Simulation summary

Within PBEsol, Ge1 Ni1 Pt1 (Pm, No. 6) (uniaxially strained by +2% along [001], zero transverse strain) is found to have a mean NN distance of 2.395 angstrom, a minimum first-shell coordination distance d$_{min}$ of Pt of 2.430 angstrom and a maximum first-shell bond length around platinum of 3.070 angstrom.

CuSe2O5 (C2/c) (+1.5% biaxial strain in the (010) plane, other dimensions held) was studied in r2SCAN+D3(BJ) (remark: not the ground state), where its mean NN distance equals 1.732 angstrom, its minimum first-shell coordination distance d$_{min}$ of Se equals 1.676 angstrom and its maximum first-shell bond length around selenium equals 1.840 angstrom.

Within PBEsol, As3 Ga5 In1 P3 (Pm, No. 6) (uniaxially strained by +3% along [001], zero transverse strain) is found to have a mean NN distance of 2.426 angstrom, a minimum first-shell coordination distance d$_{min}$ of Ga of 2.387 angstrom and a maximum first-shell bond length around gallium of 2.499 angstrom.

Within r2SCAN, Mg5 Te6 Zn1 (P31m, No. 157) (with the lattice vectors of ZnCd$_{5}$Te$_{6}$) is found to have a mean NN distance of 2.770 angstrom and an average distance from the Mg site to its 4 nearest neighbors of 2.830 angstrom.